## cubic Ca4SeO3 (space group Pm-3m, no. 221)
LDA results
volume: 16.4 Å³/atom